First-principles data

crystal, symmetry, system, theory, oxygen–oxygen bond distance in the defect centre [Å]
alpha-quartz SiO2, P3221, "Zr on Si's site next to interstitial O, charge 0, C1 symmetry", HSE06 at r2SCAN's lattice, 1.480